First-principles data

With r2SCAN+rVV10 on rescaled PBEsol geometries, we obtain for the open step along [11-2] on the (111) surface of NiSi2 (fluorite structure, unreconstructed, terrace ending in a whole Si-Ni-Si layer, one layer high, from the vicinal (021) surface with terraces 3.8 Å wide, lowest-energy edge termination in PBEsol at midway chemical potentials, whose least coordinated atom is Si with 6 neighbours, with 1 more Si atom per period than the crystal and its terraces would have) (remark: such dipoles came out smaller than the few measured ones) a dipole moment per step-edge period μ_step (positive for a work function decrease) of -0.203 D.

Calculations on SrNi2Ge (space group P63/mmc) (r2SCAN structure) with DFT (PBEsol) yield a ρλ along the a axis at constant λ of 7.42 ×10⁻¹⁶ Ω m², a c-axis ρ₀λ figure of merit in the constant-mean-free-path approximation of 76.6 ×10⁻¹⁶ Ω m² and a ρ·λ (constant-MFP model, with ρ taken as 3/Tr σ) of 10.6 ×10⁻¹⁶ Ω m².

With harmonic transition-state theory on optB88-vdW//rev-vdW-DF2, we obtain for the reaction MoH(EtCp)2* → Mo(EtCp)2* + H* on Mo(110) (remark: the same calculation in rev-vdW-DF2 missed its lab check on barriers) a log10(kf/s⁻¹) at 200 °C of 12.5, a log10(kf/s⁻¹) at 300 °C of 12.6, a log10(kf/s⁻¹) at 400 °C of 12.7 and a base-10 logarithm of the per-site reverse rate constant in s⁻¹ at 300 °C and unit coverages of 10.4.

With HSE06 hybrid DFT, we obtain for Cu_i in trigonal YOF (remark: a lower state may be missing; less sure for a partly filled d or f shell; the host's gap may be too narrow; this method missed its lab check) a charge-state transition level (2+/+) referenced to the VBM of 1.70 eV, a charge-state transition level (2+/+) under the CBM of 4.93 eV, a charge-state transition level (+/-) referenced to the VBM of 5.49 eV and a charge-state transition level (+/-) under the CBM of 1.14 eV.

Calculations on the gas-phase dissociative electron attachment e⁻ + HfCpH → HfH + Cp⁻ with B2GP-PLYP-D3(BJ)//ωB97X-D3(BJ) (remark: not checked against measurements; a ground state's spin is unsure; a structure keeps a stray imaginary mode) yield a 0 K thermochemical threshold energy of 2.86 eV.

With r2SCAN+rVV10//rev-vdW-DF2, we obtain for the (111) face of IrSi (space group Pnma) (outer planes as cut: Ir/Ir/Si/Ir at depths of 0.0/0.2/1.1/1.3 Å, axes: 5.6 × 3.3 × 6.3 Å) (remark: not checked against measurements) a surface energy γ (at mid-range chemical potentials) of 2.64 J/m².

With transition-state theory on r2SCAN+rVV10, we obtain for the reaction Ru(cymene)(chd) → Ru(cymene)* + chd (Ru(cymene)(chd) = (1,3-cyclohexadiene)(p-cymene)ruthenium) on H-terminated Si(100)-(2×1), one H per surface dimer atom (1.18 nm² cell, gas at 10 Pa) (remark: this method missed its lab check on sticking probabilities; a lower path may exist; crowded by its periodic images; the adsorbed product is no minimum) a log10 of the site-normalized net reaction rate in s⁻¹ at 150 °C, with competing channels neglected of -10.7, a log10 of the site-normalized net reaction rate in s⁻¹ at 250 °C, with competing channels neglected of -9.0, a log10 of the site-normalized net reaction rate in s⁻¹ at 350 °C, with competing channels neglected of -7.7 and a log10 of the site-normalized net reaction rate in s⁻¹ at 450 °C, with competing channels neglected of -6.8.

Calculations on the gas-phase reaction AgBr → Ag + Br with a collision-limit estimate on ωB97M(2)//PBE0-D3(BJ) (remark: not checked against measurements) yield a log10 of the upper-bound first-order rate constant (s⁻¹) in the high-pressure limit at 200 °C of -16.0, a log10 of the upper-bound first-order rate constant (s⁻¹) in the high-pressure limit at 300 °C of -10.7 and a log10 of the upper-bound first-order rate constant (s⁻¹) in the high-pressure limit at 400 °C of -7.0.